Simulation summary

| formula | space group | method | density [g/cm³] | energy above competing phases [meV/atom] | cohesive energy [eV/atom] |
|---|---|---|---|---|---|
| barium lutetium tantalate | #14 | DFT-r2SCAN | 8.11 | 181 | 6.65 |
| PSOF7 | #1 | DFT-r2SCAN | 2.19 | 17 | 3.84 |